Calculated properties

Formula, Symmetry, Functional, Incompressibility [GPa]
cubic ordered Si0.875Ge0.125, P-43m, GFN1-xTB (tight binding), 82
triclinic Ta5NbO15, P1, SevenNet-0+D3(BJ) (machine-learned potential), 124